[r2SCAN+rVV10] clean ruthenium (0001) surface, bis(2,4-dimethylpentadienyl)ruthenium adsorbed on a full inhibitor layer of aniline (bound by aniline → C6H6N* + ½ H2; 1.9 per nm²), less one molecule per cell,, 1.57 nm² of surface per supercell (remark: not checked against measurements): adsorption energy for molecular (undissociated) adsorption, negative if favorable = -2.68 eV
[r2SCAN] In-Ga-Zn oxide (amorphous, 4:1:1 metal atomic ratio), 11 O atoms (those within 4 Å of the defect) at an O vacancy holding one H (charge +1; as H on metal; the missing O was bonded to 3 In and 1 Ga; nearest metals In at 2.2 Å, In at 2.2 Å, In at 2.3 Å, Ga at 2.4 Å and In at 3.1 Å) (remark: not checked against measurements; a learned potential made the glass; without the cell's charged background, about 0.2 eV higher per unit of positive charge): mean O 1s ΔBE (initial state, same atoms, defective minus defect-free) = 0.22 eV
[LAK on r2SCAN geometries] InGaZnO₄ (space group R3m) doped with 3.1×10²¹ cm⁻³ Ge on 25% of the In sites, crystalline, Ga and Zn in distinct layers, ordered neutral dopants, lattice constants fixed at pristine r2SCAN values, SOC neglected (remark: not checked against measurements): ε_F − ε_c = 1.972 eV
[r2SCAN] (415̄3) twin boundary of WC-structured MoP: radius of the largest interstitial hole, to the nearest nucleus = 2.29 angstrom